Calculated properties

DFT (PBEsol) run on ScLuLa2O6 (P-6m2) finished: incompressibility = 144 GPa